crystal & space group & system & functional & result \\
\hline
WMoN2 & P-3m1 & +1.5% uniaxial strain along [0001], other dimensions held & DFT-PBE & density of states within about 0.2 eV of the Fermi level 0.469 states/eV per atom; mean Fermi velocity 7.074 10⁵ m/s; uniaxial stress, positive in tension 11.28 GPa \\
simple cubic Sb & - & at 1.5 GPa & DFT (LDA) & density of states within about 0.2 eV of the Fermi level 0.459 states/eV per atom; mean Fermi velocity 16.44 10⁵ m/s \\